Calculated properties

According to r2SCAN+rVV10, Lu₇Zr₃Sb₇ [No. 129] has a largest principal value of the plasma frequency tensor of 2.87 eV and an ω_p,mid/ω_p,min of 5.5.
At the r2SCAN+rVV10 level, RbZrSe2 [R-3m] shows a largest principal value of the plasma frequency tensor of 4.14 eV and an ω_p,mid/ω_p,min of 4.0.